DFT results

FeCo2Ni (P4/mmm)
functional: WC
electronic density of states near the Fermi level (within about 0.2 eV): 1.142 states/eV per atom
average v_F: 2.844 10⁵ m/s
spin polarization ratio near the Fermi energy: -62.26 %
highest spin moment of any atom: 2.390 μ_B

aluminum phosphate (AlPO4) (P2_1, #4), (001) facet, 13.5 Å thin film
functional: WC
remark: doubtful: it includes the strain energy of another functional's geometry
specific surface energy: 0.85 J/m²

NiPd3Ge2Si2 (Pm, #6)
functional: PBEsol
ΔH_f: -0.51 eV per atom

chromium tribromide (CrBr3), two-dimensional (2D) nanosheet
functional: PBE
valence band maximum below the vacuum level: 6.30 eV

zinc-blende InSb (F-43m), (110) surface, 13.9 Å film
functional: r2SCAN
electron affinity χ: 3.94 eV
measured: electron affinity = 4.59 eV (single crystal, (110) face, photoelectric threshold minus gap)

(001) body-centered tetragonal indium surface, 11.4 Å thin film
functional: r2SCAN
remark: doubtful
electronic density of states near the Fermi level (within about 0.2 eV): 0.585 states/eV per atom

NbWAl6 (P4/mmm), neutral Nb vacancy, 32-atom cell
functional: optB88-vdW
remark: doubtful: the average over energy may be far from the value at the Fermi level itself, and can even change the other way
electronic density of states near the Fermi level (within about 0.4 eV): 0.388 states/eV per atom

(100) orthorhombic nickel germanide surface, 13.3 Å thin film
functional: revPBE
remark: doubtful: it includes the strain energy of another functional's geometry
specific surface energy: 1.50 J/m²

Al2In2GaAs5 (Pm)
functional: PET-MAD-S 1.6+D3(BJ) (machine-learned potential)
bulk modulus: 64 GPa

Sn2GeSSe5, sheet
functional: r²SCAN+rVV10
remark: doubtful
valence band maximum below the vacuum level: 6.33 eV

HfTi4N5 (C2/m, #12), S_N center (next to 1 Hf and 5 Ti), 1/15 substitution
functional: PBEsol
a: 10.16 Å
lattice constant b: 3.059 Å
unit-cell parameter c: 7.500 Å
average distance from the impurity site to the 6 nearest atoms: 2.350 Å
atomic volume change ΔΩ/Ω_0: 3.705 %

FeNbSe4 (P-6m2, #187), Co_Fe center, 1/4 substitution
functional: rev-vdW-DF2
electronic density of states near the Fermi level (within about 0.4 eV): 0.691 states/eV per atom
spin polarization ratio near the Fermi energy: -14.83 %
net μ_spin per cell: 4.78 μ_B
highest spin moment of any atom: 1.599 μ_B

(11-20) Cd5STe4 surface (R3m, #160), 6.7 Å thin film
functional: PET-OMAD-S (machine-learned potential)
specific surface energy: 0.27 J/m²

O1-cobalt dioxide
functional: rev-vdW-DF2
net spin moment: 0.22 μB/atom

brucite MgH2O2, two-dimensional (2D) nanosheet, number of layers: 3
functional: HSE06@PBE
valence band maximum below the vacuum level: 5.89 eV

CdZnO2 (P3m1)
functional: SevenNet-0 (machine-learned potential)
shear modulus (VRH average): 25.31 GPa
Hill Young's modulus E_H: 70.36 GPa
C11: 136.5 GPa
C12: 85.45 GPa
C13: 85.87 GPa
C33: 180.0 GPa